Simulation summary

PBEsol gives the neutral Au_In defect in AuAgIn4 (No. 123) (pure-element reservoirs, 24-atom supercell) (remark: doubtful) a formation energy of 0.38 eV.
r2SCAN gives the neutral V_Hf defect (site 5 of 6) in Hf6NbC4N3 (No. 8) (pure-element reservoirs, 42-atom supercell) (remark: doubtful: the cells may differ in a second way, such as a distortion that only some of them made, so their differences needn't come from the stated change) a formation energy of 5.37 eV.